When HfZrSi2C4 [P3m1] is calculated with PBEsol, the hole mass (harmonic mean over directions) is 0.990 m_e and the median energy of the optical transitions is 2.873 eV. When Sr₂ScAuO₆ [Fm3̄m, No. 225] (pressure: 3 GPa) is calculated with HSE06 (remark: doubtful), the hole mass (harmonic mean over directions) is 2.479 m_e. When BeCd₂SSe₂ [Cm, No. 8] is calculated with SCAN, the hole mass (harmonic mean over directions) is 0.353 m_e. We ran r2SCAN on SrLaLiSTe₂ [Cmcm, No. 63] and found that its hole mass (harmonic mean over directions) is 0.464 m_e. We ran PBEsol on CaGe₂S₃ [I4/mmm, No. 139] (at the lattice parameters of CaSn₂S₃) and found that its hole mass (harmonic mean over directions) is 0.165 m_e. We ran HSE06 on CsCdCoH₆ [P312, No. 149] (pressure: 9 GPa) (remark: doubtful: two programs disagree under PBEsol) and found that its hole mass (harmonic mean over directions) is 0.660 m_e. When BaGa2Se4 [Cccm] (+0.75% biaxial strain in the (010) plane) is calculated with SCAN, the hole mass (harmonic mean over directions) is 0.652 m_e. We ran r2SCAN on BaSrAu₂O₈ [P1, No. 1] (remark: doubtful) and found that its hole mass (harmonic mean over directions) is 2.361 m_e. When LiAgPbSe2 [P2/c] is calculated with PBEsol, the hole mass (harmonic mean over directions) is 0.540 m_e. We ran r²SCAN+D3(BJ) on Hg₃Bi₂S₂Cl₈ [C2/m, No. 12] and found that its hole mass (harmonic mean over directions) is 1.822 m_e. We ran LDA on Sb₂SO₆ [Ccce, No. 68] and found that its hole mass (harmonic mean over directions) is 1.085 m_e. When C₃₄H₁₆ [P2₁/c, No. 14] (-2.25% (001) biaxial strain, out-of-plane dimension fixed) is calculated with PBEsol+D3(BJ), the hole mass (harmonic mean over directions) is 2.688 m_e. We ran HSE06 on ZrO₂ (zirconia) [P4₂/nmc, No. 137] (remark: doubtful) and found that its hole mass (harmonic mean over directions) is 1.220 m_e. When C₄H₁₂Br₆O₄Ta₂ [P1̄, No. 2] (pressure: 1 GPa) is calculated with r²SCAN+D3(BJ)-ATM+SOC (remark: doubtful), the hole mass (harmonic mean over directions) is 4.444 m_e. When AgHgInTe3 [Cm] is calculated with LMBJ (remark: doubtful), the hole mass (harmonic mean over directions) is 0.162 m_e. We ran r2SCAN on YAu₃O₆ [C2/m, No. 12] and found that its hole mass (harmonic mean over directions) is 1.390 m_e, its shear modulus (Hill average) is 33.79 GPa, its Young's modulus (Hill average) is 91.92 GPa, its Poisson's ratio (Hill average) is 0.360 and its longitudinal speed of sound in a polycrystal is 4.117 km/s.